clean Pt(111) surface, reaction [C2H3O2]* + MoCl5 → Cl* + [C2H3O2]MoCl4* at a full inhibitor layer of acetic acid (bound by AcOH → C2H3O2* + ½ H2; 7.2 per nm²), surface cell area 1.67 nm² by r2SCAN+rVV10 (remark: an unconfirmed saddle) -> Bader atomic charge of the Pt atom taking part in the reaction, at the transition state 0.07 e, Bader atomic charge of the O atom taking part in the reaction, at the transition state -1.19 e, Bader atomic charge of the Mo atom taking part in the reaction, at the transition state 2.15 e, Bader atomic charge of the Cl atom taking part in the reaction, at the transition state -0.51 e